Cs₄Se₄Ti [P4₂/nmc] by DFT (PBE) -> volume 43.0 Å³ per atom
AlMnY [Imma] by DFT (r2SCAN) -> largest atomic moment 3.82 μB, magnetisation 0.00 T, size of the spin polarisation at Fermi level 0.0 %, lead of parallel spins over the best other order -59 meV per magnetic atom